DFT results

At the r²SCAN level, nickeline (NiAs) (P63/mmc) shows a width of the photon-energy interval showing hyperbolic behaviour of 0.00 eV, a C*_ab of 18, a L* of 83, an a* value of -2, a b* value of 18 and a lowest plasma energy E_p over electric-field directions of 6.53 eV.
At the r²SCAN level, NbSeS (Cm) shows a width of the photon-energy interval showing hyperbolic behaviour of 0.13 eV, a C*_ab of 23, a L* of 70, an a* value of 0.00, a b* value of 23 and a lowest plasma energy E_p over electric-field directions of 0.64 eV.